First-principles data

## TiGaP [P-62m, #189]
MACE-MPA-0 (machine-learned potential) results
remark: without LO-TO splitting
highest phonon wavenumber at q = 0 (without LO–TO splitting): 414 cm⁻¹

## NiAs-type NiBi [P63/mmc, #194]
AM05 results
density of states within about 0.2 eV of the Fermi energy: 0.666 states/eV per atom
mean magnitude of the group velocity on the Fermi surface: 5.840 10⁵ m/s

## BaCoFeAs2 [I-4m2], +1% biaxial strain in the (001) plane
MACE-MPA-0 (machine-learned potential) results
elastic strain energy: 0.903 meV atom⁻¹
mean in-plane normal stress in the tension-positive convention: 0.730 GPa

## CuInGaO4 [Imma]
PBE results
enthalpy of formation: -1.3 eV per atom

## Ba2C [R-3m, #166]
PBE+D3(BJ) results
computed band-gap energy: 0.0 eV

## Hf3ZrO8 [Amm2, #38], -0.8% strain applied along the [010] axis
PBE results
me*: 0.90 m_e

## GeF2 [Pnma, #62], biaxial ε∥ = -1.5%, (001) plane
PBE+D3(BJ) results
lattice parameter a: 8.307 Å
b lattice parameter: 5.258 Å
lattice constant c: 4.433 Å
mass density: 3.795 g/cm3
average nearest-neighbor distance ⟨dNN⟩: 1.903 Å
minimum first-shell distance around Ge: 1.860 Å
expt.: unstrained GeF2 (orthorhombic, P212121): density 3.64 g/cm³ (298 K)

## RuNiGe2 [P21, #4], biaxial ε∥ = -2.4%, (010) plane
PBEsol results
elastic strain energy: 13.19 meV atom⁻¹
mean in-plane normal stress in the tension-positive convention: -6.412 GPa

## TiSn2SiO8 [Cmm2, #35]
MACE-MPA-0 (machine-learned potential) results
lowest optical phonon frequency at Γ (imaginary shown as negative): 132.4 cm⁻¹

## LaAlTe3 [I-4m2, #119]
PBE+D3(BJ) results
computed band-gap energy: 0.0 eV

## Sr8VPt3O16 [I-4]
PBE+U results
enthalpy of formation: -2.5 eV per atom

## GeSi3C3Sn [Cm, #8], +3% strain applied along the [100] axis
B3LYP results
computed band-gap energy: 1.3 eV

## Au [Fm-3m], at 7.5 GPa
RPBE results
density of states within about 0.2 eV of the Fermi energy: 0.279 states/eV per atom
mean magnitude of the group velocity on the Fermi surface: 13.84 10⁵ m/s

## MgZn3Sb2S [P4/mmm]
PBE results
remark: without LO-TO splitting
highest phonon wavenumber at q = 0 (without LO–TO splitting): 272 cm⁻¹

## Hf4Tl3 [P6/mmm, #191]
PET-OMat-S (machine-learned potential) results
elastic stiffness c44: 57.84 GPa

## Ga3PAs2 [P3m1, #156]
GFN1-xTB (tight binding) results
volume: 23 A^3/atom